Simulation summary

Task: estimate the r2SCAN meta-GGA result for LaSc$_{2}$Ni$_{9}$ [#166].
Answer: states at the Fermi level per eV per atom of its element (La 5d) 0.47, states at the Fermi level per eV per atom of its element (La 4f) 0.063, states at the Fermi level per eV per atom of its element (Sc 3d) 0.47 and states at the Fermi level per eV per atom of its element (Ni 3d) 0.76

Task: estimate the r2SCAN meta-GGA result for Tl$_{2}$Ba$_{2}$AgO$_{6}$ [#12].
Answer: states at the Fermi level per eV per atom of its element (Tl 6s) 0.070, states at the Fermi level per eV per atom of its element (Tl 6p) 0.025, states at the Fermi level per eV per atom of its element (Ag 4d) 0.26, states at the Fermi level per eV per atom of its element (Ba 5d) 0.007 and states at the Fermi level per eV per atom of its element (O 2p) 0.12

Task: estimate the r2SCAN meta-GGA result for Zr$_{6}$Ni$_{2}$N [#12].
Answer: states at the Fermi level per eV per atom of its element (Zr 4d) 0.77, states at the Fermi level per eV per atom of its element (Ni 3d) 0.36 and states at the Fermi level per eV per atom of its element (N 2p) 0.059

Task: estimate the r2SCAN meta-GGA result for UZrRh6 [P4/mmm].
Answer: states at the Fermi level per eV per atom of its element (U 6d) 0.19, states at the Fermi level per eV per atom of its element (U 5f) 0.57, states at the Fermi level per eV per atom of its element (Zr 4d) 0.24 and states at the Fermi level per eV per atom of its element (Rh 4d) 0.64

Task: estimate the r2SCAN+rVV10 result for Y$_{4}$GeBi$_{2}$Se [#10].
Answer: states at the Fermi level per eV per atom of its element (Y 4d) 0.17, states at the Fermi level per eV per atom of its element (Ge 4s) 0.001, states at the Fermi level per eV per atom of its element (Ge 4p) 0.16, states at the Fermi level per eV per atom of its element (Bi 6s) 0.001, states at the Fermi level per eV per atom of its element (Bi 6p) 0.13 and states at the Fermi level per eV per atom of its element (Se 4p) 0.027

Q: What does r2SCAN meta-GGA give for CaYNi$_{2}$Al$_{4}$ [#38]?
A: The states at the Fermi level per eV per atom of its element (Ca 3d) is 0.39, the states at the Fermi level per eV per atom of its element (Y 4d) is 0.87, the states at the Fermi level per eV per atom of its element (Ni 3d) is 0.32 and the states at the Fermi level per eV per atom of its element (Al 3p) is 0.39.

Q: What does r2SCAN meta-GGA give for Rh$_{5}$IrIn$_{6}$ [#10]?
A: The states at the Fermi level per eV per atom of its element (Rh 4d) is 0.44, the states at the Fermi level per eV per atom of its element (Ir 5d) is 0.38, the states at the Fermi level per eV per atom of its element (In 5s) is 0.020 and the states at the Fermi level per eV per atom of its element (In 5p) is 0.15.

Task: estimate the r2SCAN meta-GGA result for La$_{2}$CuZn$_{5}$ [#63].
Answer: states at the Fermi level per eV per atom of its element (La 5d) 1.43, states at the Fermi level per eV per atom of its element (La 4f) 0.14, states at the Fermi level per eV per atom of its element (Cu 3d) 0.11 and states at the Fermi level per eV per atom of its element (Zn 3d) 0.011

Q: What does r2SCAN+U+rVV10 give for Rb$_{3}$Mn$_{2}$Br$_{8}$ [#166]?
A: The states at the Fermi level per eV per atom of its element (Mn 3d) is 0.69 and the states at the Fermi level per eV per atom of its element (Br 4p) is 0.76.

Q: What does r2SCAN meta-GGA give for La$_{2}$Rh$_{2}$Al [#15]?
A: The states at the Fermi level per eV per atom of its element (La 5d) is 0.49, the states at the Fermi level per eV per atom of its element (La 4f) is 0.052, the states at the Fermi level per eV per atom of its element (Rh 4d) is 0.22 and the states at the Fermi level per eV per atom of its element (Al 3p) is 0.34.

Task: estimate the r2SCAN+U result for AgMn$_{2}$Cl$_{6}$ [#162].
Answer: states at the Fermi level per eV per atom of its element (Ag 4d) 0.79, states at the Fermi level per eV per atom of its element (Mn 3d) 0.46 and states at the Fermi level per eV per atom of its element (Cl 3p) 0.45

Q: What does r2SCAN meta-GGA give for CaMgAuAl [#36]?
A: The states at the Fermi level per eV per atom of its element (Ca 3d) is 0.42, the states at the Fermi level per eV per atom of its element (Au 5d) is 0.062 and the states at the Fermi level per eV per atom of its element (Al 3p) is 0.60.